Calculated properties

| formula | space group | case | method | remark | result | experiment |
|---|---|---|---|---|---|---|
| rutile magnesium fluoride | #136 | fluorine-site hydrogen (HF) | r²SCAN with HSE06 band edges | the host's gap may be too narrow | (0/2+) CTL above the VBM 3.98 eV; (0/2+) CTL below the CBM 5.49 eV | - |
| α-gallium oxide | - | interstitial chlorine atom (Cl_i) | r²SCAN with HSE06 band edges | a lower state may be missing; an unsure finite-size correction; the host's gap may be too narrow; the carriers probably lie mostly on the host's atoms | (+/3+) CTL above the VBM 1.52 eV; (+/3+) CTL below the CBM 3.11 eV | - |
| α-alumina | - | aluminum-site tantalum (TaAl) | DD-RSH-CAM | spin-orbit coupling matters here, and is left out; less sure for a partly filled d or f shell; a charge may not be stable; the host's gap may be too wide | (4-/2-) CTL above the VBM 9.74 eV; (4-/2-) CTL below the CBM 0.24 eV | - |
| Hf_Se defect in a free-standing 1T-HfSe2 monolayer | - | - | dielectric-dependent range-separated hybrid r²SCAN | the same atoms are lower as another defect; such values missed their lab check | (0/+) CTL above the VBM 1.34 eV; (0/+) CTL below the CBM 0.72 eV; (+1/0) transition level referenced to vacuum -5.15 eV; (-/0) CTL above the VBM 1.74 eV; (-/0) CTL below the CBM 0.32 eV; (0/-1) transition level referenced to vacuum -4.76 eV | - |
| excess Ga atom dissolved in fluorosilicate glass (SiOF) at 7% F | - | mean over cells' lowest sites | HSE06 on r²SCAN geometries | not checked against measurements; the glass is a bond-switching model | (+/3+) CTL above the VBM 0.74 eV; (0/+) CTL above the VBM 5.90 eV | - |
| rutile tin dioxide | #136 | fluorine-nitrogen pair (FO–NO), in its lowest form at each charge | DD-r²SCAN | not checked against measurements | (0/+) CTL above the VBM 2.62 eV; dε(+1/0)/dP, referenced to the VBM -1 meV/GPa; pressure coefficient of EC − ε(+1/0) 54 meV/GPa | - |
| silicon (Si) | - | iridium on a lattice site (IrSi), in its lowest form at each charge | DD-r²SCAN | the spin is unsure | (-/0) CTL above the VBM 0.95 eV; dε(0/-1)/dP, referenced to the VBM -7 meV/GPa; pressure coefficient of EC − ε(0/-1) -10 meV/GPa | Si (Fd-3m): defect level below the conduction band 0.24 eV (for Ir, acceptor, substitutional, DLTS) |
| one Ge adatom on unsupported puckered single-layer GeS | - | - | r²SCAN+rVV10 with spin–orbit coupling | an unsure charge correction; such values missed their lab check | (-/0) CTL above the VBM 1.88 eV; (-/0) CTL below the CBM 0.07 eV; (0/-1) transition level referenced to vacuum -3.45 eV; (2-/-) CTL above the VBM 2.29 eV; (2-/-) CTL below the CBM -0.34 eV; (-1/-2) transition level referenced to vacuum -3.04 eV | - |
| N_Se defect in a free-standing 1T-SnSe2 monolayer | - | - | r²SCAN+rVV10 | such values missed their lab check | (+/2+) CTL above the VBM -0.65 eV; (+/2+) CTL below the CBM 1.76 eV; (+2/+1) transition level referenced to vacuum -6.99 eV; (0/+) CTL above the VBM 0.38 eV; (0/+) CTL below the CBM 0.72 eV; (+1/0) transition level referenced to vacuum -5.96 eV | - |
| magnesium oxide (MgO) | - | interstitial nickel atom (Ni_i) | DD-RSH-CAM | a lower state may be missing; less sure for a partly filled d or f shell; the host's gap may be too wide; this method missed its lab check | (+/2+) CTL above the VBM 4.23 eV; (+/2+) CTL below the CBM 4.30 eV; (0/+) CTL above the VBM 6.77 eV; (0/+) CTL below the CBM 1.76 eV | - |
| 2H-molybdenum disulfide | #194 | molybdenum-site lanthanum (LaMo) | hybrid DFT (HSE06) | not converged with the cell's size; less sure for a partly filled d or f shell; a charge may not be stable; not checked against measurements | (3-/2-) CTL above the VBM 1.42 eV; (3-/2-) CTL below the CBM 0.03 eV | - |
| wurtzite GaN | P63mc | Ca on Ga's site | hybrid DFT (HSE06) | a charge may not be stable; a lower state may be missing; the host's gap may be too narrow; not checked against measurements | (0/+) CTL above the VBM 0.16 eV; (0/+) CTL below the CBM 3.05 eV; (-/0) CTL above the VBM 0.42 eV; (-/0) CTL below the CBM 2.80 eV | GaN (P63mc): defect level above the valence band 169 meV (for Ca, acceptor activation energy), defect level above the valence band 169 meV (for Ca, acceptor, ion-implanted, approximate) |
| cubic scandium oxide | #206 | interstitial chromium atom (Cr_i) | r²SCAN with HSE06 band edges | a lower state may be missing; less sure for a partly filled d or f shell; an unsure finite-size correction; a charge may not be stable; the host's gap may be too narrow | (2+/3+) CTL above the VBM 3.19 eV; (2+/3+) CTL below the CBM 2.50 eV | - |
| an adatom of P on free-standing monolayer 2H-MoSe2 | - | - | rev-vdW-DF2 | the same atoms are lower as another defect; such values missed their lab check | (0/+) CTL above the VBM 0.06 eV; (0/+) CTL below the CBM 1.44 eV; (+1/0) transition level referenced to vacuum -5.48 eV; (-/0) CTL above the VBM 1.20 eV; (-/0) CTL below the CBM 0.29 eV; (0/-1) transition level referenced to vacuum -4.33 eV | - |
| tetragonal perovskite barium titanate | - | barium-site nickel (NiBa) | r²SCAN with HSE06 band edges | the perfect host is probably unstable at 0 K; not converged with the cell's size; less sure for a partly filled d or f shell; the host's gap is unsure; this method missed its lab check | (+/2+) CTL above the VBM 0.47 eV; (+/2+) CTL below the CBM 2.84 eV | - |
| interstitial Ga in a bond-switching model of normal-density amorphous SiO2 | - | mean over cells' lowest sites | HSE06 on r²SCAN geometries | not checked against measurements; the glass is a bond-switching model | (+/3+) CTL above the VBM 0.98 eV; (0/+) CTL above the VBM 5.73 eV | - |